First-principles data

We ran MACE-MPA-0 (machine-learned potential) on a Pd dopant on a Pt site in tetragonal Al2CuPtRu2 [No. 123] (substitution level 1/4) and found that its substitution energy is 0.13 eV.
When the (0001) facet of hexagonal Au3Mn [No. 194] (thickness t = 9.4 Å) is calculated with HSE06 (remark: not the ground state), the theoretical band gap is 0.00 eV.
When the (110) surface of ScCuSSe [C2/m] (10.7 Å film) is calculated with TASK, the ionization energy is 5.32 eV.
When a neutral La monovacancy (13-fold site) in tetragonal C2La3N3Rh2 [No. 139] (simulation box of 50 atoms) is calculated with r2SCAN, the mean outward shift of the defect site's first shell of neighbours is 0.045 Å and the largest shift of a host atom is 0.308 Å.
We ran MACE-MPA-0 (machine-learned potential) on a neutral Ba interstitial in Ba2CaAu [R3m] (28-atom cell, from the pure elements) (remark: doubtful: the cell, or its vacuum, may be too small for this result) and found that its formation energy is 0.22 eV.
We ran HSE06 on hexagonal S4Ta3 [No. 176] (remark: doubtful: it includes the strain energy of another functional's geometry) and found that its formation energy is -1.13 eV per atom.
When Nb2W2O11 [R-3m] is calculated with PET-OMat-S+D3(BJ) (machine-learned potential) (remark: without LO-TO splitting), the highest zone-center phonon is 1000 cm⁻¹.
We ran r2SCAN on a Sb dopant on a Se site (site 2 of 3) in monoclinic Cd2S3Se3Zn4 [No. 6] (substitution level 1/6) (remark: doubtful) and found that its net spin moment of the cell is 0.333 μB and its largest spin moment on one atom is 0.089 μB.
We ran PBEsol on a neutral Al antisite on the C site (next to 6 Ti) in rhombohedral Al2C3HfTi4 [No. 166] (40-atom supercell, referenced to the pure elements) and found that its formation energy is 5.56 eV.
We ran CHGNet 0.3.0 (machine-learned potential) on the (001) surface of LiVSi2O6 [C2/c] (9.9 Å film) and found that its surface energy is 0.80 J/m².
We ran HSE06 on a thin film exposing the (11-20) face of C4Ti2VW (thickness ≈ 8 Å, Ta substituted for the outermost Ti) and found that its density of states within about 0.2 eV of the Fermi level is 0.284 states/eV per atom.
When monoclinic Al6AsSb5 [No. 8] is calculated with MN15, the theoretical widest gap near the Fermi level is 2.739 eV and the theoretical gap between filled and empty levels is 2.739 eV.